Simulation summary

TiN [Fm-3m], Mn on Ti's site at the coherent twin boundary through the cations on (111) by DFT-r2SCAN → m_Mn at the fault-plane nearest site 3.78 Bohr magnetons, μ(Mn) far from the fault 3.86 Bohr magnetons
Cu [Fm-3m], Mn-P pair (Mn on Cu's site and P on Cu's site), 108-site supercell, 3.59 Å apart, on lattice sites 3.57 Å apart, sharing 4 host neighbours by DFT-r2SCAN → Mn site moment, m(Mn) 3.94 Bohr magnetons, P site moment, m(P) 0.01 Bohr magnetons